When CuAgIn2S4 (I-4) is calculated with B1WC (remark: doubtful: it includes the strain energy of another functional's geometry), the energy of mixing from CuInS2 and AgInS2 in the I-42d structure is 5.476 meV/atom.